Simulation summary

[r²SCAN] AuCa₂ClO₂ in #166: volume = 18.9 Å³/atom
[r²SCAN] O₄₀Sc₃Ta₃Ti₁₀Zn₈ in #6: volume = 11.9 Å³/atom
[r²SCAN] Sr2PbBi2Si3O12 in P-1: volume = 14.9 Å³/atom
[r²SCAN] Cl₃₄La₁₂O in #6: volume = 27.2 Å³/atom